We ran r2SCAN ΔSCF on Cd_Al in wurtzite aluminium nitride (charge -1, atom: N with 3 Al at 1.83 to 1.84 Å and 1 Cd at 2.17 Å, 2.2 Å from the defect) (remark: such values missed their lab check) and found that its N 1s BE shift vs. pristine crystal is -1.19 eV, its N 1s BE shift due to initial-state effects, relative to the perfect lattice is -1.00 eV and its final-state contribution to the N 1s core-level shift relative to the perfect crystal is -0.19 eV. When an N atom (bonded to 2 C and Hf, and to Al of the surface; one of 2 alike) of intact adsorbed Hf(NMe2)4 on bare Al(111) (coverage 0.91 per nm²) is calculated with PBEsol ΔSCF on r2SCAN+rVV10 geometries (remark: not checked against measurements), the work-function-corrected N 1s BE shift (adsorbate-free surface Φ added) relative to N bonded to 2 C and Hf in gas-phase TDMAHf is -0.14 eV. We ran HSE06 ΔSCF on r2SCAN geometries on the B_Si–C_N complex in beta-trisilicon tetranitride (charge +2, on the N site with 3 Si at 1.73 Å, atom: N with 1 C at 1.35 Å and 2 Si at 1.87 to 1.89 Å, 1.3 Å from the defect) (remark: such values missed their lab check) and found that its N 1s binding energy shift with respect to the corresponding site in the pristine bulk is 3.14 eV and its N 1s core-level shift with respect to the site-averaged pristine bulk value is 2.84 eV. When the F_N–V_Ga complex in alpha-gallium mononitride (charge -1, atom: N with 3 Ga at 1.85 to 1.86 Å, 2.1 Å from the defect) is calculated with r2SCAN ΔSCF (remark: such values missed their lab check), the N 1s BE shift vs. pristine crystal is -1.86 eV, the N 1s BE shift due to initial-state effects, relative to the perfect lattice is -1.90 eV and the final-state contribution to the N 1s core-level shift relative to the perfect crystal is 0.04 eV. When an N atom (in a molecule with no bond to the surface; bonded to 2 C and Si; accepting an H bond from O) of intact adsorbed SiMe3(NMe2) on amorphous SiO2 surface with OH at an areal density of 4.1 nm⁻² (θ = 0.69 nm⁻²) is calculated with PBEsol ΔSCF on r2SCAN+rVV10 geometries (remark: not checked against measurements; one small patch, and a learned potential made the glass; the surface is metastable, as it has a lower form), the ΔBE(N 1s) vs. N bonded to 2 C and 1 Si in Me3SiNMe2(g) is 0.73 eV. We ran r2SCAN ΔSCF on HSE06 geometries on an N atom (bonded to 3 Ga at 1.91 to 2.00 Å and 1 Al at 1.92 Å; 2.4 Å from the defect's centre; 0.7 Å into the GaN from the interface at the N face (000-1) of GaN) at interstitial H (charge -1; 2.2 Å into the GaN from the interface at the N face (000-1) of GaN) in a stack of Al2O3 layer on the (0001) surface of GaN (remark: atoms' shifts narrowly missed their lab check; one small model of the interface; the glass has partly ordered) and found that its N 1s BE shift (reference: mean line position inside defect-free GaN) is -0.83 eV. We ran PBEsol ΔSCF on HSE06 geometries on an N atom (bonded to 4 Si at 1.83 to 1.95 Å; 5.4 Å from the defect's centre; 0.6 Å into the amorphous Si3N4 from the interface) at a Si vacancy with added 2 H (charge +1; spin moment 1 μB; 3.8 Å into the Si from the interface) in a stack of Si3N4 on (001) silicon (remark: atoms' shifts narrowly missed their lab check; one small model of the interface; the mean of any spin-split line) and found that its N 1s binding energy shift with respect to the same atom without the defect is 1.58 eV. When the N_O–H_i complex in rock-salt magnesium monoxide (charge 0, atom: N with 1 H at 1.01 Å and 6 Mg at 2.10 to 2.21 Å, part of the defect) is calculated with r2SCAN ΔSCF (remark: such values missed their lab check), the N 1s core-level binding energy shift relative to substitutional N on the O site in charge state -1 is 2.91 eV, the N 1s initial-state CLS vs. N_O (q = -1) is 2.48 eV and the final-state contribution to the N 1s core-level shift relative to N on the O site in charge state -1 is 0.43 eV. When an N atom (bonded to 2 H and N, and to W of the surface; one of 2 alike) of intact adsorbed N2H4 on bare W(110) (coverage 0.88 per nm²) is calculated with PBEsol ΔSCF on r2SCAN+rVV10 geometries (remark: not checked against measurements), the N 1s core-level shift relative to N bonded to 2 H and one N in gas-phase N2H4 after adding the work function of the adsorbate-free surface is 0.15 eV. We ran r2SCAN ΔSCF on r2SCAN+rVV10 geometries on an N atom (bonded to 2 C and Zr; one of 2 alike) of intact adsorbed Zr(NMe2)4 on Ir(111) (clean surface) (θ = 0.98 nm⁻²) (remark: not checked against measurements) and found that its N 1s binding energy shift relative to N bonded to 2 C and Zr in gas-phase Zr(NMe2)4, with the work function of the adsorbate-free surface added is 0.07 eV, its initial-state part of the N 1s shift (relative to N bonded to 2 C and Zr in gaseous Zr(NMe2)4, after adding the adsorbate-free surface's work function) is 1.81 eV and its final-state (screening) part of the N 1s shift (relative to N bonded to 2 C and Zr in gaseous Zr(NMe2)4, after adding the adsorbate-free surface's work function) is -1.74 eV. When an N atom (bonded to 1 H at 1.01 Å and 2 Si at 1.71 Å; 0.4 Å into the amorphous Si3N4 from the interface) in a stack of SiO2-covered Si3N4 is calculated with HSE06 ΔSCF (remark: atoms' shifts narrowly missed their lab check; one small model of the interface), the ΔBE(N 1s) vs. the amorphous Si3N4 interior mean is 0.86 eV. When an N atom (in C7H11HfN; bonded to 2 C and Hf, and to Zr of the surface) of the adsorbed product of the step O-H* + O-Hf(C5H5)(NMe2)2* → (O)2Hf(C5H5)(NMe2)* + HNMe2 (earlier: HfCp(NMe2)3 binds at O-H and loses NMe2 as HNMe2) on hydroxylated m-ZrO2(-111) slab with 4.5 bridge-bonded OH per nm² of surface (θ = 0.75 nm⁻²) is calculated with PBEsol ΔSCF on r2SCAN+rVV10 geometries (remark: not checked against measurements; the product may have lower forms), the N 1s core-level shift relative to N bonded to 2 C and one Hf in gas-phase CpHf(NMe2)3 is -0.15 eV. When an N atom (bonded to 2 C and Si, and to Al of the surface; one of 2 alike) of intact adsorbed SiMe2(NMe2)2 on clean α-Al2O3(0001) surface (θ = 0.73 nm⁻²) is calculated with r2SCAN ΔSCF on r2SCAN+rVV10 geometries (remark: not checked against measurements; at best metastable, as a reacted form is lower), the nitrogen 1s core-level shift (CLS) vs. the N atom with 2 C and one Si as nearest neighbours in the free SiMe2(NMe2)2 molecule is 1.63 eV, the N 1s core-level shift in the initial-state approximation, referenced to N bonded to 2 C and Si in gaseous Me2Si(NMe2)2 is 2.69 eV and the final-state effect on the nitrogen 1s binding energy shift measured from N with 2 C and one Si as bonded neighbours in Me2Si(NMe2)2 vapour is -1.06 eV. We ran r2SCAN ΔSCF on r2SCAN+rVV10 geometries on an N atom (in C2H6N; bonded to 2 C, and to 2 Mo of the surface) of reacted Mo(NtBu)2(NMe2)2 (split into C10H24MoN3 (on Mo) and C2H6N (on Mo)) on bare Mo(110) (coverage 0.65 per nm²) (remark: not checked against measurements; other products may be lower) and found that its core-level N 1s binding-energy shift (relative to N bonded to 2 C and Mo in gaseous Mo(NtBu)2(NMe2)2, after adding the adsorbate-free surface's work function) is 0.02 eV, its initial-state part of the N 1s shift (relative to N bonded to 2 C and Mo in gaseous Mo(NtBu)2(NMe2)2, after adding the adsorbate-free surface's work function) is 1.97 eV and its final-state (screening) part of the N 1s shift (relative to N bonded to 2 C and Mo in gaseous Mo(NtBu)2(NMe2)2, after adding the adsorbate-free surface's work function) is -1.95 eV. When the mean line of the regular N atoms inside the Al0.5Ga0.5N in a stack of pseudomorphic Al0.5Ga0.5N/GaN(0001) is calculated with HSE06 ΔSCF (remark: one small model of the interface; the alloy is an ordered stand-in; includes this model's interface dipole), the N 1s core-electron binding energy shift (ΔCEBE), with the GaN interior average set to zero is -0.11 eV. When the Al_In–N_O complex in bixbyite diindium trioxide (charge +1, on the In site with 6 O at 2.13 to 2.23 Å, atom: N with 1 O at 1.60 Å, 1 Al at 1.93 Å and 2 In at 2.30 Å, part of the defect) is calculated with HSE06 ΔSCF on r2SCAN geometries (remark: such values missed their lab check), the N 1s core-level binding energy shift relative to substitutional N on the O site in charge state -1 is 2.83 eV. We ran PBEsol ΔSCF on r2SCAN+rVV10 geometries on an N atom (in C2H6N; bonded to 2 C, and to 2 Ru of the surface) of the adsorbed product of the step Ti(NMe2)4 → Ti(NMe2)3* + NMe2* on Ru(0001) slab with an ordered (2×2) overlayer of O adatoms in threefold hcp positions (¼ monolayer) (θ = 0.99 nm⁻²) (remark: not checked against measurements; the product may have lower forms) and found that its N 1s core-electron binding energy shift (ΔCEBE) referenced to N attached to 2 C and one Ti in gaseous Ti(N(CH3)2)4 after addition of the work function of the surface without adsorbates is 1.18 eV. When C on Ge's site next to N on Ge's site in diamond-cubic Ge [Fd-3m] (at the measured lattice, charge -3, atom: N with 1 C at 1.24 Å and 1 Ge at 1.87 Å, part of the defect) is calculated with HSE06 ΔSCF on r2SCAN geometries (remark: such values missed their lab check; one k-point can split like atoms by about 0.3 eV), the N 1s core-level binding energy shift relative to substitutional N on the Ge site in charge state -1 is 0.15 eV. We ran PBEsol ΔSCF on r2SCAN+rVV10 geometries on an N atom (bonded to 2 C and Hf; accepting an H bond from O) of intact adsorbed Hf(NEtMe)4 on HfO2(-111) (monoclinic, hydroxylated, 2.3 terminal OH nm⁻² + 2.3 bridging OH nm⁻²) (θ = 0.76 nm⁻²) (remark: not checked against measurements) and found that its ΔBE(N 1s) relative to N bonded to 2 C and 1 Hf in Hf(NEtMe)4(g) is -0.18 eV. We ran r2SCAN ΔSCF on r2SCAN+rVV10 geometries on an N atom (in C4H12N, which has no bond to the surface; bonded to 3 H and C; donating 2 H bonds to O) of reacted BuNH2 (turned into C4H12N (with H from the slab, with no bond to the surface)) on O/TiN(111) (1 ML in bulk-continuation N sites, 1/3 of the O present as OH) (θ = 1.08 nm⁻²) (remark: not checked against measurements; an idealized termination; other products may be lower; the hole is probably overscreened in this small cell; a charge-transfer final state, so the main line may lie higher) and found that its core-level N 1s binding-energy shift (relative to N bonded to 2 H and C in gaseous BuNH2, after adding the adsorbate-free surface's work function) is 1.10 eV and its final-state (screening) part of the N 1s shift (relative to N bonded to 2 H and C in gaseous BuNH2, after adding the adsorbate-free surface's work function) is -2.11 eV. We ran RPBE ΔSCF on r2SCAN+rVV10 geometries on an N atom (bonded to 2 C and Si) of intact adsorbed SiH2(NMe2)2 on bare NiSi (010) substrate (Pnma axes, b < a, c) (θ = 0.89 nm⁻²) (remark: not checked against measurements; the thin slab distorts; the surface is metastable, as it has a lower form; the hole is probably overscreened in this small cell) and found that its core-level N 1s binding-energy shift (relative to N bonded to 2 C and Si in gaseous SiH2(NMe2)2, after adding the adsorbate-free surface's work function) is -0.24 eV. When an N atom (bonded to 3 C, and to Si of the surface) of intact adsorbed NMe3 on bare (100)-oriented silicon surface with asymmetric dimers in a primitive (2×2) pattern (θ = 0.85 nm⁻²) is calculated with r2SCAN ΔSCF on r2SCAN+rVV10 geometries (remark: not checked against measurements), the core-level N 1s binding-energy shift (relative to N bonded to 3 C in gaseous NMe3) is 1.60 eV, the initial-state part of the N 1s shift (relative to N bonded to 3 C in gaseous NMe3) is 4.01 eV and the final-state (screening) part of the N 1s shift (relative to N bonded to 3 C in gaseous NMe3) is -2.41 eV. We ran PBEsol ΔSCF on HSE06 geometries on an N atom (bonded to 4 Si at 1.82 to 1.94 Å; 4.4 Å into the amorphous Si3N4 from the interface) in a stack of amorphous Al2O3 on amorphous Si3N4 (remark: atoms' shifts narrowly missed their lab check; one small model of the interface) and found that its ΔBE(N 1s) vs. the amorphous Si3N4 interior mean is 0.71 eV, its initial-state contribution to the N 1s core-level shift relative to the mean line inside the amorphous Si3N4 is 1.18 eV and its N 1s binding-energy shift due to final-state effects (reference: average line inside the amorphous Si3N4 film) is -0.47 eV. We ran LAK ΔSCF on r2SCAN geometries on an N atom (bonded to 5 Ti at 2.05 to 2.18 Å; 3.4 Å from the defect's centre; in the electrode's outer plane) at Mg on Hf's site (3.1 Å into the amorphous HfO2 from the electrode's outer plane) in a stack of TiN(001)/amorphous HfO2/TiN(001) with an excess of 5.2 O atoms nm⁻² (remark: atoms' shifts narrowly missed their lab check; one small model of the interface; the stack has a lower, rebuilt form) and found that its N 1s binding energy shift with respect to the same atom without the defect is -0.23 eV. When N on O's site next to interstitial Ga in β-Ga2O3 [C2/m] (charge +2, on the Ga site with 4 O at 1.84 to 1.87 Å and the O site with 3 Ga at 1.84 to 1.94 Å, atom: N with 4 Ga at 1.81 to 1.98 Å, part of the defect) is calculated with PBEsol ΔSCF on r2SCAN geometries (remark: such values missed their lab check), the N 1s core-level binding energy shift relative to substitutional N on the O site in charge state -1 is 1.97 eV. When an N atom (bonded to 3 Si at 1.72 to 1.75 Å; 3.2 Å from the defect's centre; 3.3 Å into the amorphous Si3N4 from the interface at the Ga face (0001) of GaN) at an N vacancy (charge +1; 3.7 Å into the amorphous Si3N4 from the interface at the Ga face (0001) of GaN) in a stack of Si3N4 on the polar planes of GaN is calculated with PBEsol ΔSCF on HSE06 geometries (remark: atoms' shifts narrowly missed their lab check; one small model of the interface; includes a wider rearrangement of the stack; includes this model's interface dipole), the N 1s BE shift (reference: mean line position inside defect-free GaN) is 0.09 eV, the N 1s initial-state shift with respect to the average binding energy in the interior of the GaN without the defect is -0.70 eV and the final-state shift ΔE_fin(N 1s) relative to the defect-free GaN interior mean is 0.79 eV. When the N_O–V_O complex in C-type yttrium sesquioxide (charge +1, atom: N with 4 Y at 2.17 to 2.47 Å, part of the defect) is calculated with HSE06 ΔSCF on r2SCAN geometries (remark: such values missed their lab check), the N 1s core-level binding energy shift relative to substitutional N on the O site in charge state -1 is 0.89 eV. When an N atom (in C6H18N3Si; bonded to 2 C and Si) of reacted SiH(NMe2)3 (split into C6H18N3Si (on Al and Ni) and H (on Ni)) on NiAl(110) (clean surface) (θ = 1.08 nm⁻²) is calculated with r2SCAN ΔSCF on r2SCAN+rVV10 geometries (remark: not checked against measurements; other products may be lower; the hole is probably overscreened in this small cell), the N 1s core-level shift relative to N bonded to 2 C and Si in gas-phase SiH(NMe2)3, with the work function of the adsorbate-free surface added is -0.10 eV and the final-state (screening) part of the N 1s shift (relative to N bonded to 2 C and Si in gaseous SiH(NMe2)3, after adding the adsorbate-free surface's work function) is -1.76 eV. When the C_S–N_S complex in 2H-moly disulfide (2H polytype, at the measured lattice, charge -1, atom: N with 1 C at 1.58 Å and 3 Mo at 2.04 Å, part of the defect) is calculated with HSE06 ΔSCF on r2SCAN geometries (remark: such values missed their lab check), the N 1s core-level binding energy shift relative to substitutional N on the S site in charge state -1 is 1.26 eV. We ran PBEsol ΔSCF on r2SCAN+rVV10 geometries on an N atom (bonded to 2 C and Sn, and to Ru of the surface; one of 2 alike) of intact adsorbed Sn(NMe2)4 on RuAl(110) (clean surface) (θ = 1.00 nm⁻²) (remark: not checked against measurements; partly dissociated, with a bond stretched by over 18%; at best metastable, as a reacted form is lower) and found that its vacuum-referenced N 1s binding-energy shift (using the adsorbate-free surface work function) relative to N bonded to 2 C and Sn in gaseous Sn(NMe2)4 is -0.72 eV. We ran PBEsol ΔSCF on r2SCAN+rVV10 geometries on an N atom (bonded to 2 H and C, and to Si of the surface) of intact adsorbed aniline on clean Si-Co-Si trilayer-terminated CoSi2(111) (θ = 0.91 nm⁻²) (remark: not checked against measurements) and found that its core-level N 1s binding-energy shift (relative to N bonded to 2 H and C in gaseous aniline, after adding the adsorbate-free surface's work function) is 0.85 eV. We ran PBEsol ΔSCF on HSE06 geometries on an N atom (bonded to 2 Si at 1.72 Å and 1 Ga at 1.89 Å; 4.9 Å from the defect's centre; 1.1 Å into the amorphous Si3N4 from the interface at the metal face (0001) of Al0.25Ga0.75N) at interstitial H (charge -1; 4.9 Å into the amorphous Si3N4 from the interface at the metal face (0001) of Al0.25Ga0.75N) in a stack of Si3N4 on the polar faces of Al0.25Ga0.75N (remark: atoms' shifts narrowly missed their lab check; one small model of the interface) and found that its N 1s binding energy shift with respect to the same atom without the defect is -0.22 eV, its initial-state component of the N 1s CLS vs. the same atom in the defect-free cell is -0.23 eV and its ΔE_B^final(N 1s), screening term only, vs. the same atom without the defect is 0.01 eV.